Calculated properties

Formula; Case; Functional; Remark; Result
pristine Cu2O (111) facet; "surface Cu atom (bonded to O; 1.1 Å below the adsorbate-free surface's top heavy atom; one of 4 alike) beside reacted 1,3-dimethylimidazol-2-ylidene (turned into C5H8N2O (with O from the slab, with no bond to the surface)), coverage 0.81 per nm²"; PBEsol ΔSCF on r²SCAN+rVV10 geometries; "its lab check passed, but had no case like this; another termination may be more stable; the surface is metastable, as it has a lower form; includes a rearrangement of the slab; its calibration, in a metal, may not carry over; other products may be lower; less sure for a transition metal in a compound"; E_B(Cu 2p3/2) (adsorbate-free surface E_vac = 0, calibrated to one experimental line) 937.56 eV
clean (111) surface of copper; "surface Cu atom (bonded to 8 Cu, and to C and Al of the adsorbate; 0.1 Å above the adsorbate-free surface's top heavy atom) beside the adsorbed product of the step AlMe* → Al* + Me* (earlier: AlMe3 monomer dissociates at its bond to Me, then the fragment gives Me to the face), coverage 1.14 per nm²"; RPBE ΔSCF on r²SCAN+rVV10 geometries; "its lab check passed, but had no case like this; the product may have lower forms"; "Cu 2p3/2 core-level binding energy relative to E_F (calibrated against one experimental peak) 932.79 eV; Cu 2p3/2 core-level shift with respect to the substrate line -0.02 eV"